Calculated properties

Pd8Zn2Se (space group P4/mmm), neutral Pd antisite on the Se site (Pd_{Se}), 44 atoms per supercell / PBEsol / average DOS within approximately ±0.4 eV of the Fermi level: 0.778 states/eV per atom
RhNiZn2 (space group Fm-3m) / LDA / average DOS within approximately ±0.2 eV of the Fermi level: 0.351 states/eV per atom / average band velocity magnitude at E_F: 5.416 10⁵ m/s
Cd2Al3InO8 (space group R-3m) / SCAN+rVV10 / CBM effective mass: 0.29 m_0
Y5Co2Pt (space group Fmmm) / PBEsol / lattice parameter a: 10.02 Å / lattice parameter b: 10.02 Å / length of lattice vector c: 14.05 Å
SrP3 (space group C2/m) / HSE06 (remark: doubtful: it includes the strain energy of another functional's geometry) / formation energy from the elements: -0.72 eV atom⁻¹
Ti3Sn (space group Pm-3m), Mo dopant on a Sn site (Mo_{Sn}), sublattice concentration 1/8 / r²SCAN / lattice parameter a: 4.141 Å / mean distance between the dopant and its 12 nearest neighbours: 2.848 Å / atomic volume change ΔΩ/Ω_0: -0.941 %
Zr4SeS7 (space group R3m) / GFN1-xTB (tight binding) / CBM effective mass: 1.96 m_0
TiVRuSn(110) surface (space group F-43m), 6.7 Å thick film / HSE12s / average DOS within approximately ±0.2 eV of the Fermi level: 0.173 states/eV per atom / spin polarization near E_F: 90.10 % / maximum atom-resolved spin moment: 2.768 Bohr magnetons
rutile TiO2 (space group P42/mnm), Re substituting for Ti, 1 in 16 / LDA / cell spin magnetic moment: 2.949 Bohr magnetons / maximum atom-resolved spin moment: 1.351 Bohr magnetons
K2AuP (space group Cmcm), Hg dopant on an Au site (Hg_{Au}), sublattice concentration 1/8 / r²SCAN (remark: doubtful) / substitution energy: 1.48 eV
Zr2BTe (space group P63/mmc) / PET-MAD-S 1.6 (machine-learned potential) / formation energy from the elements: -1.00 eV atom⁻¹
Ir4Cu(101) surface (space group I4/m), 9.6 Å thick film / vdW-DF-cx / average DOS within approximately ±0.2 eV of the Fermi level: 1.004 states/eV per atom
SrIrO3 (space group P63mc) / rVV10 / volume per atom: 14.4 A^3/atom
Sn3GeSi6 (space group Cm), neutral missing Si atom (v_{Si}) (site 6 of 6), 30 atoms per supercell / HSE06 / calculated electronic gap between occupied and empty levels: 0.000 eV
LaScP2, thin (11-20)-oriented layer, thickness t ≈ 12 Å (ordered-cell indices), Y substitution at the outermost La sites / PBEsol / average distance from each atom to its closest neighbor: 2.664 Å / vertical height h between the lowest and highest atoms: 9.944 Å / distance from a substituted site to the nearest host atom in the film: 2.696 Å
Co2PdNi (space group P3m1) / MACE-MPA-0 (machine-learned potential) / K_0: 187 GPa